DFT results

When MoO2(acac)2 adsorbed on Mo(321) precovered with 1.2 acac per nm² (1.67 nm² cell, acac: acetylacetonate) is calculated with rev-vdW-DF2, the longest C-O bond length within the adsorbate is 1.40 Å and the C-H bond length within the adsorbate is 1.15 Å.